Computed values

Calculations on La2Ag2Al in Immm with DFT-PBEsol yield a formation energy of -0.3 eV per atom.

With DFT-PBEsol, we obtain for In3BSbAs3 in No. 160 a formation energy of 0.0 eV per atom.

With r2SCAN+rVV10, we obtain for Pb5Sb2OTe in No. 123 a formation energy of -0.3 eV per atom.

With PET-OMAD-S (machine-learned potential), we obtain for GaAl5N4P2 in No. 156 a formation energy of -0.9 eV per atom.

Calculations on famatinite-type In0.75Ga0.25As with DFT-PBEsol yield a formation energy of -0.2 eV per atom.

With DFT-PBEsol, we obtain for ordered Zn0.25Cd0.75O in No. 215 a formation energy of -1.1 eV per atom.

Calculations on Ti2Ta3 in R-3m with DFT-HSE06 (remark: doubtful: it includes the strain energy of another functional's geometry) yield a formation energy of 0.1 eV per atom.

With DFT-r2SCAN, we obtain for CaCu2O4 in I41/a a formation energy of -1.5 eV per atom.

With DFT-r2SCAN, we obtain for Cs2YLuS4 in P-3m1 a formation energy of -2.1 eV per atom.

With DFT-r2SCAN, we obtain for CaRhAl4Si2 in P4/mmm a formation energy of -0.6 eV per atom.

With DFT-HSE06, we obtain for YAuZn2Ge in No. 107 (remark: doubtful: it includes the strain energy of another functional's geometry) a formation energy of -0.6 eV per atom.

Calculations on CaAg2Cu4 in No. 139 with DFT (LDA) yield a formation energy of 0.0 eV per atom.

With LAK, we obtain for TiGeN2O in No. 9 a formation energy of -1.3 eV per atom.

With DFT-HSE06, we obtain for TiRu2MoN4 in No. 156 a formation energy of -0.1 eV per atom.

Calculations on Be3Hg5S6Se2 in No. 156 with MACE-MPA-0 (machine-learned potential) yield a formation energy of -0.3 eV per atom.

Calculations on Pb3CdTe4 in C2/m with DFT-PBEsol yield a formation energy of -0.3 eV per atom.

Calculations on Sr2CaAg in No. 99 with SevenNet-0 (machine-learned potential) yield a formation energy of -0.2 eV per atom.

Calculations on TiTa2V3N6 in P3m1 with r2SCAN+D3(BJ) yield a formation energy of -1.4 eV per atom.

With DFT-PBEsol, we obtain for Li2GeSe3 in Imm2 a formation energy of -0.7 eV per atom.

With DFT-HSE06, we obtain for Ru4SnN2O in No. 187 (remark: doubtful: it includes the strain energy of another functional's geometry) a formation energy of 0.4 eV per atom.

With rVV10, we obtain for WZrMo2S8 in No. 187 a formation energy of -1.0 eV per atom.

Calculations on CdHg4Te5 in R3m with DFT-r2SCAN yield a formation energy of -0.3 eV per atom.

With DFT-HSE06, we obtain for KNa2AsS4 in No. 121 a formation energy of -0.9 eV per atom.

Calculations on SrCaYAgSe4 in P2/m with r2SCAN+D3(BJ)-ATM yield a formation energy of -1.9 eV per atom.